Calculated properties

Within r2SCAN, Mn4Ni9Hg6 in P4/m, #83 is found to have an incompressibility of 126 GPa.